Q: What does r2SCAN+rVV10 give for the Si-for-Al and C-for-N co-substitution pair at the (21-30) 180° domain wall of wurtzite-structure AlN (stepped IDB* (a kink each 2½ cells), propagating through movement of those kinks, net defect charge 0, defect coordinates (0.333, 0.667, 0) and (-0.333, 0.333, 0) referred to the cell of the nonpolar parent phase, one defect in each 82 Å² of wall)?
A: The shortest bond of C (in its preferred domain) is 1.78 Å and the Bader charge of C (in its preferred domain) is -3.05 e.

Task: estimate the r2SCAN ΔSCF on r2SCAN+rVV10 geometries result for a C atom (bonded to 3 H and C; one of 4 alike) of intact adsorbed Hf(OEt)4 on β-Si3N4(0001) termination carrying 6.0 NH2 + 6.0 NH per nm² (adsorbate coverage of 0.67 per nm²) (remark: its lab check passed, but had no case like this).
Answer: core-level C 1s binding energy (from the vacuum level of the adsorbate-free surface, calibrated to one measured line) 289.19 eV

Q: What does HSE06 give for a Na dopant on a Ga site in wurtzite gallium mononitride (charge -1, spin 1/2, about Cs symmetry, nucleus: N with 4 Ga at 1.94 to 1.96 Å, 2.93 Å from the atom with the most spin, mean of 2 alike)?
A: The isotropic ¹⁴N hyperfine coupling a is 4.49 MHz, the axial ¹⁴N hyperfine coupling b (A∥ = a + 2b) is 2.67 MHz, the quadrupole coupling eQVzz/h of ¹⁴N is 0.14 MHz, the field-gradient asymmetry η is 0.60, the net spin on the atom (in its Voronoi cell) is 0.047 electrons and the net s spin on the atom (in its PAW sphere) is 0.002 electrons.

Q: What does transition-state theory on optB88-vdW//r2SCAN+rVV10 give for the reaction Ru(EtCp)2 → Ru(EtCp)* + EtCp* (Ru(EtCp)2 = bis(ethylcyclopentadienyl)ruthenium) at a full inhibitor layer of (dimethylamino)trimethylsilane (bound by SiMe3(NMe2) → SiC5H14N* + ½ H2; 2.0 per nm²), less one molecule per cell, on clean cobalt (0001) surface (A = 1.47 nm², P = 10 Pa) (remark: not checked against measurements; from a constrained structure, not a true saddle; with estimated vibrations)?
A: The Arrhenius activation energy of the reaction from the adsorbed state (250 °C) is 1.11 eV, the log10 of the rate constant of the reaction from the adsorbed state in s⁻¹ (250 °C) is 2.4, the log10 of the reverse rate constant in s⁻¹ (250 °C) is -2.4 and the log10 of the forward rate per site in s⁻¹, ignoring the reverse reaction (250 °C) is 1.6.

Task: estimate the r2SCAN+rVV10 on r2SCAN geometries result for the recoil ejection of Cl from the surface of initially bare TiN(100), then modified (N replaced by 3 Cl: 1.4 per nm²) (Cl bonded to 4 Ti atoms of the slab and 0.95 Å lower than the highest atom, initial velocity along the outward normal, 0.71 nm² supercell, T = 0 K) (remark: not checked against measurements).
Answer: frozen-atom removal energy (to take neutral Cl far away with every atom frozen) 4.76 eV

Q: What does r2SCAN give for an In atom (bonded to 6 O; 2.78 Å from the defect) at an O vacancy holding two H (charge +2; as one H on metal and a hydroxyl; the missing O was bonded to 2 In and 2 Ga; nearest metals Ga at 2.0 Å, In at 2.2 Å, Ga at 2.2 Å, In at 2.7 Å and Ga at 3.4 Å) in amorphous indium gallium oxide with an atomic In:Ga ratio of 3:1 (remark: not checked against measurements; a learned potential made the glass; without the cell's charged background, about 0.2 eV higher per unit of positive charge; with the core hole its sign may differ)?
A: The initial-state In 1s binding-energy shift (relative to its element's mean in the defect-free film) is 0.10 eV and the initial-state In 1s binding-energy shift (relative to the same atom without the defect) is 0.40 eV.

Task: estimate the r2SCAN + T-matrix and Boltzmann transport result for an Al dopant on an In site in zinc blende indium monophosphide in No. 216 (neutral defects at 1e20 cm⁻³) (remark: this method missed its lab check).
Answer: lattice thermal conductivity at 300 K (with only the defect's mass change) 35.5 W/(m K) and lattice thermal conductivity at 300 K (with only the defect's force-constant change) 49.5 W/(m K)

Q: What does PBEsol on r2SCAN+rVV10 geometries give for V_O at the 180° domain wall parallel to (010) in the polar orthorhombic Pca2₁ phase of Hf0.5Zr0.5O2 (tetragonal distortion in antiphase across a Pbca-like boundary, polar layers not offset, cation planes alternating along the c axis, net charge 0, defect at nonpolar parent coordinates (0.25, 0.75, 0.25), O site of coordination number 3, 53 Å² of boundary per defect, boundary motion with O traversing the cation plane) (remark: not checked against measurements)?
A: The barrier for the wall to step through the defect (easier direction) is 0.664 eV, the barrier for the wall to step through the defect (harder direction) is 0.731 eV, the highest overall climb for the wall to pass the defect (easier direction) is 0.770 eV, the highest overall climb for the wall to pass the defect (harder direction) is 0.787 eV and the barrier for the same area of wall without the defect is 0.729 eV.

Task: estimate the harmonic transition-state theory on rev-vdW-DF2 result for HCl(ads) + O(ads) → OH(ads) + Cl(ads) on Al/Rh-terminated RhAl(110) (remark: this method missed its lab check on barriers; no saddle, as the path falls straight to the products).
Answer: log10 of the forward rate constant in s⁻¹ (200 °C, per site at unit coverages) 12.3, log10 of the forward rate constant in s⁻¹ (300 °C, per site at unit coverages) 12.2, log10 of the forward rate constant in s⁻¹ (400 °C, per site at unit coverages) 12.1 and log10 of the backward rate constant in s⁻¹ (300 °C, per site at unit coverages) 4.4

Q: What does PBEsol give for perovskite-type SrTiO3 in which zinc replaces 1 of the titanium atoms and lanthanum replaces 2 of the strontium atoms in 8 formula units (lowest-energy configuration found, zero stress, space group P1, pseudocubic axes a ≤ b ≤ c, single-domain response at 0 K and constant strain) (remark: the same calculation in r2SCAN+rVV10 missed its lab check; seems to include a switch that may be irreversible; the cell is polar, so this may be a frozen ferroelectric's response; omits the quantum motion that keeps real SrTiO3 non-polar)?
A: The permittivity between fields of ±1 MV/cm (along b) is 182, the polarization induced by 1 MV/cm (along b, in the stiffer sense) is 8.36 μC/cm², the energy density stored at 1 MV/cm (along b, in the stiffer sense) is 3.69 J/cm³, the polarization induced by 1 MV/cm (along b, in the softer sense) is 23.71 μC/cm² and the energy density stored at 1 MV/cm (along b, in the softer sense) is 9.77 J/cm³.

Q: What does transition-state theory on PBE0-D3(BJ) give for the gas-phase reaction Ti(vinyl)(OMe)3 → TiH(OMe)3 + C2H2 (remark: not checked against measurements)?
A: The log10 of the high-pressure rate constant in s⁻¹ (200 °C) is -10.8, the log10 of the high-pressure rate constant in s⁻¹ (300 °C) is -6.5 and the log10 of the high-pressure rate constant in s⁻¹ (400 °C) is -3.4.

Q: What does HSE06 on r2SCAN+rVV10 geometries give for vacancy-compensated Y-doped Pca2₁ Hf0.5Zr0.5O2, Y on 6.25% of cation sites and vacancies on 1.56% of O sites (film orientation (111), biaxial strain +3%, one Hf15Zr15Y2O63 SQS, switching path: uniform, via Pbcm, oxygen through the cation planes)?
A: The calculated band gap (at the transition state) is 4.94 eV.

Task: estimate the r2SCAN ΔSCF on r2SCAN+rVV10 geometries result for a Cl atom (bonded to B, and to W of the surface; one of 3 alike) of intact adsorbed BCl3 on bare W(110) (coverage 0.88 per nm²) (remark: not checked against measurements; at best metastable, as a reacted form is lower).
Answer: core-level Cl 2p3/2 binding-energy shift (relative to Cl bonded to B in gaseous BCl3, after adding the adsorbate-free surface's work function) -2.26 eV, initial-state part of the Cl 2p3/2 shift (relative to Cl bonded to B in gaseous BCl3, after adding the adsorbate-free surface's work function) 0.80 eV and final-state (screening) part of the Cl 2p3/2 shift (relative to Cl bonded to B in gaseous BCl3, after adding the adsorbate-free surface's work function) -3.06 eV

Task: estimate the HSE06 ΔSCF on r2SCAN geometries result for a Zn atom (with a share of the trapped electrons; neighbours O at 2.00, 2.11 and 2.12 Å; nearest metal Zn at 2.53 Å; 1.54 Å from the defect) at an O vacancy holding one H (charge -1; as H on metal; the missing O was bonded to 3 In and 1 Zn; nearest metals Zn at 1.5 Å, Zn at 1.7 Å, Zn at 1.8 Å, Zn at 2.4 Å and Zn at 3.2 Å) in am-InGaZnO4 (remark: not checked against measurements; a learned potential made the glass; metals trap two of the electrons, and in HSE06 such forms are almost never as stable as charge +1; includes a lasting rearrangement of the glass; without the cell's charged background, about 0.2 eV higher per unit of positive charge).
Answer: core-level Zn 2p binding-energy shift (relative to its element's mean in the defect-free film) 0.26 eV

Task: estimate the HSE06 on r2SCAN geometries result for a Ga atom (bonded to 4 O at 1.81 to 1.85 Å) in amorphous phase of In-Ga-Zn-O with 5:1:3 cation stoichiometry (quenched structure 1, no defects) (remark: such values missed their lab check; a learned potential made the glass).
Answer: quadrupole coupling C_Q of ⁷¹Ga -13.6 MHz

Q: What does rev-vdW-DF2//r2SCAN+rVV10 give for the reaction Ru(dmbd)(CO)3 → Ru(dmbd)(CO)2* + CO* (Ru(dmbd)(CO)3 = tricarbonyl(2,3-dimethylbutadiene)ruthenium) at a full inhibitor layer of acetylacetone (enol) (bound by Hacac → C5H7O2* + ½ H2; 2.5 per nm²), less one molecule per cell, on clean ruthenium (0001) surface (A = 1.57 nm² per cell) (remark: not checked against measurements)?
A: The reaction energy (from the separated reactants to the adsorbed products) is -2.79 eV.